When an iridium atom occupying a gallium lattice site in InGaZnO4 (indium gallium zinc oxide) (space group #10) (Ga and Zn ordered in rows, charge +3, spin 1/2, about Cs symmetry, nucleus: O with 1 Ir at 1.79 Å, 1 Ga at 2.10 Å and 1 Zn at 2.22 Å, 1.79 Å from the atom with the most spin, mean of 2 alike) is calculated with r2SCAN on HSE06 geometries, the nuclear quadrupole coupling constant of ¹⁷O is 7.54 MHz and the atomic spin population (Voronoi partitioning) is 0.145 electrons.

We ran r2SCAN on HSE06 geometries on an interstitial tantalum atom in m-HfO2 (charge +2, spin 1/2, about C1 symmetry, nucleus: O with 1 Ta at 2.10 Å and 3 Hf at 2.13 to 2.21 Å, 2.1 Å from the atom with the most spin) and found that its nuclear quadrupole coupling constant of ¹⁷O is 1.99 MHz and its atomic spin population (Voronoi partitioning) is 0.052 electrons.

When a pair made of a nitrogen atom occupying an oxygen lattice site and an interstitial fluorine atom in low quartz (SiO2) (charge +1, spin 1/2, about C1 symmetry, nucleus: O with 2 Si at 1.58 to 1.64 Å, 2.63 Å from the atom with the most spin) is calculated with r2SCAN on HSE06 geometries, the nuclear quadrupole coupling constant of ¹⁷O is -4.56 MHz and the atomic spin population (Voronoi partitioning) is 0.025 electrons.

When a magnesium atom occupying an aluminum lattice site in alpha-Al2O3 (space group #167) (charge +1, spin 1, about C1 symmetry, nucleus: O with 3 Al at 1.84 to 1.92 Å and 1 Mg at 1.96 Å, 4.25 Å from the atom with the most spin) is calculated with r2SCAN on HSE06 geometries (remark: the sign means little, as η is near 1), the nuclear quadrupole coupling constant of ¹⁷O is 1.69 MHz.

When a pair made of a zinc vacancy and an interstitial hydrogen atom in wurtzite ZnO (space group #186) (charge 0, spin 1/2, about C1 symmetry, nucleus: O with 4 Zn at 1.96 to 1.99 Å, 3.03 Å from the atom with the most spin) is calculated with r2SCAN on HSE06 geometries, the nuclear quadrupole coupling constant of ¹⁷O is -0.66 MHz and the atomic spin population (Voronoi partitioning) is 0.036 electrons.

We ran r2SCAN on HSE06 geometries on a pair made of an interstitial hydrogen atom and an interstitial hydrogen atom in zircon-type HfSiO4 (charge -1, spin 1/2, about C2 symmetry, nucleus: O with 1 Si at 1.70 Å and 2 Hf at 2.10 to 2.22 Å, 2.57 Å from the atom with the most spin, mean of 2 alike) (remark: this charge is never the stable one) and found that its nuclear quadrupole coupling constant of ¹⁷O is -2.89 MHz and its atomic spin population (Voronoi partitioning) is 0.020 electrons.

We ran r2SCAN on HSE06 geometries on a copper atom occupying a gallium lattice site in beta-Ga2O3 (charge -1, spin 1/2, on the Ga site with 6 O at a mean 2.00 Å, about C1 symmetry, nucleus: O with 3 Ga at 1.85 to 2.07 Å and 1 Cu at 1.99 Å, 1.99 Å from the atom with the most spin) and found that its nuclear quadrupole coupling constant of ¹⁷O is -2.32 MHz and its atomic spin population (Voronoi partitioning) is 0.084 electrons.

We ran r2SCAN on HSE06 geometries on a nitrogen atom occupying an oxygen lattice site in ordered Hf0.5Zr0.5O2 (space group #7) (polar orthorhombic phase, Hf and Zr in alternate (001) planes, charge +2, spin 1/2, on the O site with 2 Hf and 1 Zr at a mean 2.11 Å, about C1 symmetry, nucleus: O with 2 Hf at 2.12 to 2.28 Å and 2 Zr at 2.16 to 2.20 Å, 2.52 Å from the atom with the most spin) and found that its nuclear quadrupole coupling constant of ¹⁷O is -1.52 MHz and its atomic spin population (Voronoi partitioning) is 0.014 electrons.

We ran r2SCAN on HSE06 geometries on a chlorine atom occupying an oxygen lattice site in monoclinic ZrO2 (space group #14) (charge 0, spin 1/2, on the O site with 3 Zr at a mean 2.09 Å, about C1 symmetry, nucleus: O with 4 Zr at 2.10 to 2.30 Å, 2.1 Å from the atom with the most spin) and found that its nuclear quadrupole coupling constant of ¹⁷O is -0.39 MHz and its atomic spin population (Voronoi partitioning) is 0.067 electrons.